Simulation summary

| Crystal | System | Theory | Remark | Harmonic vibrational frequency [cm⁻¹] |
|---|---|---|---|---|
| amorphous SiO2 with a surface OH density of 4.1 nm⁻² | band of the C-C stretch of CH3 bonded to C (mixed with the N-C stretch of CH2 bonded to C and N; the lower in wavenumber of 2 such; one mode per cell) at the reacting site after the step (O)2Hf(NEtMe)2* + H2O → (O)2Hf(NEtMe)(OH)* + HNEtMe (earlier: Hf(NEtMe)4 binds at O-H and loses NEtMe as HNEtMe, then the grafted group loses NEtMe as HNEtMe to another O-H), computational cell 1.5 nm² in area | rev-vdW-DF2 | such values missed their lab check in r2SCAN+rVV10; one small patch, and a learned potential made the glass; the product may have lower forms | 872 |